formula  symmetry  method  result
SrLa3Fe4O12  Pm  r²SCAN+U  O 2p orbital occupancy per atom 5.0; DOS-weighted average of E − EF over occupied O 2p states -2.87 eV
Hf6Ru5Rh  Immm  r2SCAN  Hf 5d orbital occupancy per atom 2.8; DOS-weighted average of E − EF over occupied Hf 5d states -3.32 eV; Ru 4d orbital occupancy per atom 7.4; DOS-weighted average of E − EF over occupied Ru 4d states -3.10 eV; Rh 4d orbital occupancy per atom 8.3; DOS-weighted average of E − EF over occupied Rh 4d states -3.66 eV